Computed values

r2SCAN+rVV10 predicts that rhombohedral InSe (0001)/hexagonal In2Se3 (10-10) has a work of separation of 0.17 J/m², a shortest distance across of 3.62 Å and an interface dipole of -0.12 eV.